zincblende Ge0.5Si0.5, Au interstitial defect (Au_i) by DD-RSH-CAM → shortest Au–Si separation, defect charge +1 2.44 Å, shortest Au–Si separation, defect charge 0 2.45 Å